Computed values

AlBAs2 in R3m by CHGNet 0.3.0 (machine-learned potential) -> cell volume per atom 18 Å^3/atom
SnPdBa in #194 by MS-PBEl -> calculated Eg 0.0 eV
CsTiO6Br in P312, on the lattice of CsTiO6I by DSH -> calculated Eg 4.2 eV
SnAl2Ni3 in #164 by MACE-MPA-0 (machine-learned potential) -> cell volume per atom 13 Å^3/atom